Calculated properties

When GaAl₄N₂P₃ in I4̄m2, no. 119 is calculated with DFT (PBEsol), the lowest optical phonon at the zone centre (negative if imaginary) is 87.35 cm⁻¹. When Ti₃In in I4/mmm, no. 139 is calculated with DFT-LDA (remark: without LO-TO splitting), the highest zone-center phonon is 268 cm-1. When Rb₂PoI₆ in I4/m, no. 87 is calculated with DFT-LDA (remark: without LO-TO splitting), the highest zone-center phonon is 143 cm-1. We ran HSE06 hybrid DFT on B₂Al₂PAs₃ in Cm, no. 8 and found that its formation energy is -0.17 eV/atom. When TiCoCuIn in F-43m is calculated with HSE06 hybrid DFT, the theoretical band gap is 0.00 eV. When LuSnSbO6 in P312 is calculated with vdW-DF2, the lowest optical phonon at the zone centre (negative if imaginary) is 110.1 cm⁻¹. When L10 NiPd in P4/mmm, no. 123 is calculated with PET-OMat-S (machine-learned potential), the bulk modulus is 175 GPa. When ordered Sr₀.₅Ba₀.₅CuAs in P3̄m1, no. 164 is calculated with HSE12, the lowest optical phonon at the zone centre (negative if imaginary) is 78.71 cm⁻¹. When Ti₄TaCo₅ in P4/mmm, no. 123 is calculated with DFT (PBEsol), the density is 8.638 g/cm³, the mean distance to the nearest neighbour is 2.522 Å, the lattice constant a is 2.891 Å, the lattice constant c is 15.35 Å and the mean distance from the Ta site to its 14 nearest neighbours is 2.831 Å. We ran DFT (PBEsol) on ordered Cs₁.₅Rb₀.₅S in P4̄m2, no. 115 and found that its hole mass (harmonic mean over directions) is 1.921 m_e, its shear modulus (Hill average) is 6.55 GPa, its Young's modulus (Hill average) is 17.30 GPa, its elastic constant C11 is 24.42 GPa and its elastic constant C12 is 13.96 GPa. When AuScO2 in R-3m is calculated with r2SCAN meta-GGA, the static dielectric constant is 13.6. When Si2Ge3C in Imm2 (at 10 GPa) is calculated with GFN1-xTB (tight binding), the volume is 17.8 Å³/atom. We ran r2SCAN meta-GGA on rhombohedral LaGaO3 in R-3c (-3% uniaxial strain along [0001]) (remark: without LO-TO splitting) and found that its highest zone-center phonon is 731 cm-1. When Mg2CdZnS4 in P-42m is calculated with r²SCAN+D3(BJ)-ATM, the mean electronic relative permittivity is 4.544, the long-wavelength refractive index (mean over directions) is 2.132 and the birefringence (extraordinary less ordinary index) is -0.028. When CoNiTe₄ in P2₁/c, no. 14 is calculated with DFT-LDA, the density of states within about 0.4 eV of the Fermi level is 0.663 states/eV per atom. We ran HSE06 hybrid DFT on ZrTiVO in Immm, no. 71 and found that its density of states within about 0.4 eV of the Fermi level is 0.443 states/eV per atom, its highest zone-centre vibration of the computed cell is 512.5 cm⁻¹ and its energy of mixing from ZrTi2O and ZrV2O in the Cmmm structure is 27.37 meV/atom.